Calculations on Ca2CuRh3O8 [Cm] with r2SCAN yield a C<sub>46</sub> of -2.7 GPa.

With r2SCAN, we obtain for the strontium platinum arsenide SrPtAs [P6<sub>3</sub>/mmc, no. 194] a C<sub>11</sub> of 166 GPa, a C<sub>12</sub> of 100 GPa, a C<sub>13</sub> of 39.1 GPa, a C<sub>33</sub> of 98.0 GPa and a C<sub>44</sub> of 30.1 GPa.